DFT results

magnesium ditelluride (MgTe$_{2}$) [#58], Se-for-Te substitution, 1 out of 32 | PBEsol | calculated widest band gap in the vicinity of the Fermi level 0.594 eV | calculated occupied-unoccupied gap 0.594 eV
YNbN$_{2}$O [#26], (010) surface, 6.2 Å thin film | r2SCAN+D3(BJ) | valence band maximum below the vacuum level 5.48 eV
CaPb$_{2}$Te$_{3}$, (010)-oriented slab, ~10 Å thick, outermost Ca replaced by Sr | WC | valence band maximum below the vacuum level 4.32 eV
YCo2BGe, (100) film, about 7 Å thick (on the ordered crystal's own axes), with Pt for the outermost Co | r²SCAN | electron work function 4.13 eV
Ba$_{5}$Ca [#38], (110) surface, 9.1 Å thin film | MVS (remark: doubtful: the cells may differ in a second way, such as a distortion that only some of them made, so their differences needn't come from the stated change) | electron work function 2.26 eV
PtPS [#198], (001) surface, 11.6 Å thin film | TM | valence band maximum below the vacuum level 5.30 eV
Nb$_{2}$W$_{2}$Mo$_{3}$ [#12], (100) surface, 5.0 Å thin film | HSE03+SOC | D(E) averaged from about 0.2 eV below to about 0.2 eV above E$_{F}$ 1.030 states/eV per atom
β-Ti3Au [Pm-3n], Pb substituting for Ti, 1 in 24 | r²SCAN | a-axis length 5.114 Å | average distance from the dopant site to its 14 nearest neighbors 3.033 Å | relative change in mean atomic volume 1.798 %
θ-tantalum mononitride [#187], Nb-for-Ta substitution, 25% Nb doping | vdW-DF | D(E) averaged from about 0.4 eV below to about 0.4 eV above E$_{F}$ 0.079 states/eV per atom
SrCuGe [P4/nmm], Ni substituting for Cu, 1 in 8 | r²SCAN | D(E) averaged from about 0.4 eV below to about 0.4 eV above E$_{F}$ 0.531 states/eV per atom
Ta$_{5}$MoIr$_{6}$ [#8], intermediate defect pair | HSE06 (remark: doubtful: it includes the strain energy of another functional's geometry) | pair interaction energy E$_{int}$ (negative values indicate attraction) 0.096 eV
lead(IV) oxide (PbO$_{2}$) [#58], (001) surface, 8.5 Å thin film | HSEsol+SOC | EA 6.74 eV
tetragonal CuRh5Sc2B2 [P4/mbm, tetragonal], point defect Ga_B, sublattice concentration 1/8 | r2SCAN+D3(BJ)-ATM | substitution energy E$_{sub}$ 1.09 eV
NbPt3 [I4/mmm] | MACE-MPA-0 (machine-learned potential) | elastic stiffness coefficient c$_{44}$ 148.8 GPa | Poisson's ratio (Voigt–Reuss–Hill average) 0.317
AlB$_{2}$As$_{3}$ [#119], (100) surface, 5.3 Å thin film | PBEsol | surface energy σ 1.08 J m-2
neodymium nickel phosphide (NdNi2P2) [I4/mmm] | PBEsol+U+SOC | magnetization M 0.59 μ_B/atom
Mn$_{2}$FeNi [#8] | HSE06 | D(E) averaged from about 0.4 eV below to about 0.4 eV above E$_{F}$ 0.800 states/eV per atom
Ag$_{6}$SiSO$_{8}$ [#141], Zr-for-Ag substitution (5-fold site), 1 out of 12 | r²SCAN | substitution energy E$_{sub}$ -4.38 eV
Ti$_{2}$Ag [#139], (101) surface, 5.6 Å thin film | PBEsol | electron work function 3.63 eV
Fe$_{2}$Al$_{3}$Si [#227], In-for-Fe substitution, 1 out of 8 | rMS-RPBEl (remark: doubtful: it includes the strain energy of another functional's geometry) | substitution energy E$_{sub}$ 3.28 eV
Ti$_{2}$GaGe$_{3}$ [#38], (010) surface, 10.9 Å thin film | r²SCAN | surface energy σ 1.84 J m-2
Zr5AlPb2 [I4/mcm], (101) surface, 4.9 Å film | PBEsol | D(E) averaged from about 0.2 eV below to about 0.2 eV above E$_{F}$ 1.213 states/eV per atom
MgZn$_{2}$S$_{2}$Se [#8] | GW (G0W0@r2SCAN) | calculated widest band gap in the vicinity of the Fermi level 3.498 eV | calculated occupied-unoccupied gap 3.498 eV
MnRhPt6 [I4/mmm] | PBEsol | a-axis length 5.491 Å | unit-cell parameter c 7.753 Å
YAu4 [C2/m] | PET-OMAD-S (machine-learned potential) | E$_{form}$ -0.61 eV per atom
magnesium orthovanadate (Mg$_{3}$V$_{2}$O$_{8}$) [#64] | PBEsol | E$_{form}$ -2.65 eV per atom
BaPd2InAl [P4/nmm], (100) surface, 6.8 Å film | WC (remark: doubtful: it includes the strain energy of another functional's geometry) | surface energy σ 0.92 J m-2
Sc$_{6}$Ru$_{5}$Ag [#71] | WC | D(E) averaged from about 0.4 eV below to about 0.4 eV above E$_{F}$ 0.644 states/eV per atom
ordered Sn$_{0.125}$Ge$_{0.125}$Si$_{0.75}$ [#156], neutral antisite Ge on the Si sublattice (site 4 of 6), 32-atom supercell, referenced to the pure elements | PET-OMat-S (machine-learned potential) | formation energy E$_{f}$ -0.02 eV
ZrRuAl [#63], (100) surface, 8.2 Å thin film | HSE06 | D(E) averaged from about 0.2 eV below to about 0.2 eV above E$_{F}$ 0.412 states/eV per atom
dithallium telluride (Tl$_{2}$Te) [#164] | r²SCAN | a-axis length 4.831 Å | unit-cell parameter c 5.395 Å | ρ$_{calc}$ 8.167 g/cm³ | avg. NN distance r$_{NN}$ 3.248 Å | mean bond length at the Tl site for 6-fold coordination 3.360 Å
Al2O3 [P21/c], (010) surface, 12.0 Å film | r²SCAN | calculated minimum direct energy gap 4.042 eV [observed: bulk Al2O3 (α, R-3c): band gap 8.8 eV (300 K)]